DFT results

| Formula | Space group | Functional | Remark | Result |
|---|---|---|---|---|
| TaAc2LiS6 | R-3 | r2SCAN | - | formation energy -1.89 eV per atom |
| PuNa2Rb3F9 | P-3m1 | r2SCAN+U | - | sizes of spin moments (with spin-orbit coupling, Pu) 3.34 μB; net spin moment (with spin-orbit coupling) 3.84 μB per formula unit |
| PtDyAs | P6_3/mmc | HSE06 | 4f levels left out | calculated band gap 0.00 eV |
| TlPbO5As | C2/c | r2SCAN | - | electrons per atom (filled shells, O 2p) 4.9; band centre from the valence band top (filled shells, O 2p) -2.21 eV |